Simulation summary

Task: estimate the DFT (r2SCAN) result for BaNiAuSn2 (P4/nmm).
Answer: interband ε2 (0.5 eV) 42, interband ε2 (0.75 eV) 39, interband ε2 (1 eV) 29, interband ε2 (1.25 eV) 22, interband ε2 (1.5 eV) 19 and interband ε2 (2 eV) 12

Task: estimate the DFT (r2SCAN) result for MoNiIr (Imm2).
Answer: interband ε2 (0.5 eV) 47, interband ε2 (0.75 eV) 57, interband ε2 (1 eV) 53, interband ε2 (1.25 eV) 41, interband ε2 (1.5 eV) 47 and interband ε2 (2 eV) 38

Q: What does DFT (r2SCAN) give for PtNi₃Zr₄ (Pmm2)?
A: The interband ε2 (3 eV) is 16 and the interband ε2 (5 eV) is 10.

Q: What does DFT (r2SCAN) give for Ti₄Ge₂CO (P-3m1)?
A: The interband ε2 (3 eV) is 12 and the interband ε2 (5 eV) is 13.

Task: estimate the DFT (r2SCAN) result for GaIr₂Zr₂ (Immm).
Answer: interband ε2 (0.5 eV) 47, interband ε2 (0.75 eV) 48, interband ε2 (1 eV) 34, interband ε2 (1.25 eV) 29, interband ε2 (1.5 eV) 21 and interband ε2 (2 eV) 12

Q: What does DFT (r2SCAN) give for AuPd₆Ti₂ (C2/m)?
A: The interband ε2 (0.5 eV) is 57, the interband ε2 (0.75 eV) is 39, the interband ε2 (1 eV) is 36, the interband ε2 (1.25 eV) is 34, the interband ε2 (1.5 eV) is 37 and the interband ε2 (2 eV) is 34.

Q: What does DFT (r2SCAN) give for Ga₁₀IrLa₂ (I4/mmm)?
A: The interband ε2 (0.5 eV) is 93, the interband ε2 (0.75 eV) is 59, the interband ε2 (1 eV) is 29, the interband ε2 (1.25 eV) is 27, the interband ε2 (1.5 eV) is 27 and the interband ε2 (2 eV) is 29.

Q: What does DFT (r2SCAN) give for Al₅Sc (Cmmm)?
A: The interband ε2 (0.5 eV) is 82, the interband ε2 (0.75 eV) is 63, the interband ε2 (1 eV) is 52, the interband ε2 (1.25 eV) is 47, the interband ε2 (1.5 eV) is 52 and the interband ε2 (2 eV) is 40.

Task: estimate the DFT (r2SCAN) result for Ni₄La₃Si₄ (Immm).
Answer: interband ε2 (3 eV) 11 and interband ε2 (5 eV) 9.0

Q: What does DFT (r2SCAN) give for Ba2Ir2Si2B (C2/m)?
A: The interband ε2 (3 eV) is 10 and the interband ε2 (5 eV) is 6.9.

Q: What does DFT (r2SCAN) give for AlGaCa (C2/m)?
A: The interband ε2 (3 eV) is 19 and the interband ε2 (5 eV) is 4.3.

Task: estimate the DFT (r2SCAN) result for Ag₄Ca₂Sr (Immm).
Answer: interband ε2 (0.5 eV) 60, interband ε2 (0.75 eV) 30, interband ε2 (1 eV) 23, interband ε2 (1.25 eV) 27, interband ε2 (1.5 eV) 19 and interband ε2 (2 eV) 9.5